Relaxed structures from a DFT study of gaseous CoCp(py); name: (cyclopentadienyl)(pyridine)cobalt

They can include metastable forms and fragments. An ion may have rearranged or come apart. Learned potentials proposed many of the starting structures.

The neutral form of CoCp(py) (10 C, 1 Co, 10 H and 1 N atoms, triplet), relaxed in ωB97X-D3(BJ):
22
pbc="F F F"
Co -0.527 1.006 0.363
C -2.375 0.063 1.089
C -1.447 0.161 2.171
C -1.126 1.535 2.354
C -1.856 2.298 1.387
C -2.625 1.378 0.604
H -2.828 -0.853 0.709
H -1.064 -0.669 2.768
H -0.461 1.94 3.117
H -1.874 3.385 1.305
H -3.307 1.642 -0.205
C 0.725 -1.456 -0.463
C 1.585 -2.324 -1.126
C 2.527 -1.796 -2.011
C 2.568 -0.417 -2.195
C 1.669 0.38 -1.49
N 0.763 -0.125 -0.64
H -0.031 -1.812 0.239
H 1.513 -3.399 -0.946
H 3.218 -2.453 -2.547
H 3.285 0.047 -2.876
H 1.668 1.466 -1.607

The cation of CoCp(py) (10 C, 1 Co, 10 H and 1 N atoms, charge +1, quartet), relaxed in ωB97X-D3(BJ):
22
pbc="F F F"
Co -0.703 -0.889 -0.309
C -1.208 -0.388 -2.413
C -1.444 -1.766 -2.117
C -2.439 -1.83 -1.091
C -2.806 -0.489 -0.756
C -2.05 0.394 -1.577
H -0.506 -0.008 -3.156
H -0.974 -2.618 -2.61
H -2.871 -2.738 -0.669
H -3.548 -0.195 -0.012
H -2.104 1.484 -1.558
C 1.263 -0.477 1.797
C 2.269 0.152 2.516
C 2.737 1.389 2.069
C 2.181 1.949 0.919
C 1.178 1.257 0.256
N 0.725 0.064 0.686
H 0.869 -1.447 2.115
H 2.675 -0.323 3.411
H 3.529 1.911 2.613
H 2.518 2.914 0.535
H 0.711 1.655 -0.647

The anion of CoCp(py) (10 C, 1 Co, 10 H and 1 N atoms, charge -1, doublet), relaxed in ωB97X-D3(BJ):
22
pbc="F F F"
Co -0.592 0.695 0.448
C -2.568 0.169 1.304
C -1.631 0.305 2.366
C -1.123 1.639 2.346
C -1.749 2.325 1.259
C -2.646 1.419 0.617
H -3.125 -0.736 1.053
H -1.344 -0.478 3.07
H -0.4 2.064 3.044
H -1.588 3.369 0.984
H -3.289 1.645 -0.235
C 0.805 -1.68 -0.559
C 1.719 -2.404 -1.284
C 2.656 -1.752 -2.142
C 2.562 -0.329 -2.176
C 1.622 0.334 -1.425
N 0.707 -0.295 -0.588
H 0.087 -2.179 0.099
H 1.712 -3.496 -1.19
H 3.393 -2.304 -2.73
H 3.237 0.263 -2.804
H 1.555 1.426 -1.456

The neutral form of Co(py) (5 C, 1 Co, 5 H and 1 N atoms, quartet), relaxed in ωB97X-D3(BJ):
12
pbc="F F F"
Co -3.367 0.34 -0.637
C -0.76 -1.005 0.287
C 0.584 -1.179 0.571
C 1.463 -0.144 0.287
C 0.966 1.026 -0.269
C -0.394 1.116 -0.519
N -1.24 0.121 -0.246
H -1.488 -1.784 0.488
H 0.93 -2.11 1.004
H 2.522 -0.247 0.496
H 1.616 1.859 -0.509
H -0.833 2.007 -0.954

The cation of Co(py) (5 C, 1 Co, 5 H and 1 N atoms, charge +1, triplet), relaxed in ωB97X-D3(BJ):
12
pbc="F F F"
Co -3.098 0.641 0.788
C -0.717 0.678 -0.855
C 0.59 0.425 -1.225
C 1.404 -0.292 -0.358
C 0.879 -0.729 0.85
C -0.437 -0.437 1.15
N -1.23 0.256 0.314
H -1.38 1.234 -1.508
H 0.956 0.785 -2.177
H 2.434 -0.506 -0.621
H 1.478 -1.29 1.557
H -0.879 -0.764 2.085

The anion of Co(py) (5 C, 1 Co, 5 H and 1 N atoms, charge -1, triplet), relaxed in ωB97X-D3(BJ):
12
pbc="F F F"
Co -3.223 0.308 -0.619
C -0.771 -1.018 0.295
C 0.557 -1.182 0.567
C 1.489 -0.149 0.29
C 0.942 1.036 -0.277
C -0.395 1.137 -0.524
N -1.312 0.135 -0.258
H -1.483 -1.81 0.508
H 0.884 -2.123 1
H 2.547 -0.255 0.498
H 1.58 1.881 -0.523
H -0.814 2.041 -0.957
